compound, space group, functional, energy per atom referenced to the Pma2 structure [meV atom⁻¹]
CuBiO2, Immm, GGA-PBEsol, -157.8